First-principles data

r2SCAN+U run on Na₂NiSnF₈ (space group Cmmm) finished: Ni spin moment magnitude (with SOC) = 1.71 μ_B